Calculations on a surface Ni atom (bonded to 6 Al and 4 Ni, and to Al of the adsorbate; 0.2 Å below the adsorbate-free surface's top heavy atom; one of 2 alike) beside intact adsorbed AlMe3 on pristine NiAl (110) facet (coverage 1.08 per nm²) with r2SCAN on r2SCAN+rVV10 geometries yield a Bader atomic charge q(Ni) in the electronic ground state of -1.61 e, an atoms-in-molecules (AIM) charge on Ni with the core vacancy present and its charge counted of -0.79 e and a spread of the Ni 2p3/2 initial-state shifts across like atoms (highest minus lowest) of 0.13 eV.
Calculations on a surface Ni atom (bonded to 6 Si, and to Co of the adsorbate; 1.4 Å below the adsorbate-free surface's top heavy atom) beside intact adsorbed CoCp(CO)2 on clean NiSi(010) surface (indexed in Pnma with b as the shortest axis) (coverage 0.89 per nm²) with r2SCAN on r2SCAN+rVV10 geometries (remark: the thin slab distorts; the surface is metastable, as it has a lower form; partly dissociated, with a bond stretched by over 18%; a bond of the surface opens) yield a Bader atomic charge q(Ni) in the electronic ground state of -0.48 e and an atoms-in-molecules (AIM) charge on Ni with the core vacancy present and its charge counted of -0.09 e.
With r2SCAN+rVV10, we obtain for one Ni atom on free-standing monolayer h-BN with a 21.8° tilt boundary of pentagons and heptagons, with N-N bonds (where it lands from above) a Ni Bader charge of 0.69 e, a local magnetic moment on the Ni atom from Hirshfeld partitioning of 0.00 Bohr magnetons, a net magnetic moment (spin) of 0 Bohr magnetons and a minimum Ni–N separation of 1.73 Å.